Calculations on uranium nitride bromide (P4/nmm) with r²SCAN yield a magnetic moment of 0.67 μB/atom.
Calculations on Na2TiCrSe4 (P2/m) with optB88-vdW yield a magnetic moment of 0.50 μB/atom.
Calculations on Pt5Pr (P6/mmm) with PBEsol+SOC yield a magnetic moment of 0.30 μB/atom.
With HSE06, we obtain for FeBaTeO6 (P312) a magnetic moment of 0.22 μB/atom.
With r²SCAN, we obtain for Pt2MoSe4Te2 (P-3m1) a magnetic moment of 0.27 μB/atom.
With HSE06, we obtain for Ru4FeMnZr2 (I4/mmm) a magnetic moment of 1.01 μB/atom.
Calculations on VPbO2 (R-3m) (+2% uniaxial strain along [11-20], other dimensions held) with r²SCAN yield a magnetic moment of 0.45 μB/atom.
With PBEsol, we obtain for Au2EuSrP2 (Imm2) a magnetic moment of 1.17 μB/atom.
Calculations on Gd6TeO12 (R-3) with PBEsol+U yield a magnetic moment of 2.21 μB/atom.
Calculations on AlNi2Pt (I-4m2) with rMS-RPBEl yield a magnetic moment of 0.23 μB/atom.
Calculations on Sn3Co2Mn (Cmmm) (+2% equibiaxial strain in (100), other strain components zero) with OFR2 yield a magnetic moment of 0.64 μB/atom.
With LAK, we obtain for Al4Co (R-3m) a magnetic moment of 0.24 μB/atom.
Calculations on Ni3Li (Pm-3m) with r²SCAN yield a magnetic moment of 0.40 μB/atom.
Calculations on CuCd2MgO4 (R3m) with HSE06 yield a magnetic moment of 0.12 μB/atom.
Calculations on η-manganese(II) nitride (-2.4% axial strain in the [001] direction) with optB86b-vdW yield a magnetic moment of 0.00 μB/atom.
Calculations on Cd2MnI6 (P-31m) with LDA (VWN) yield a magnetic moment of 0.56 μB/atom.